DFT results

* Mo3WSTe7 (No. 8): HSE06 calculated largest gap near EF 1.079 eV, calculated energy separation between the highest filled and lowest empty states 1.079 eV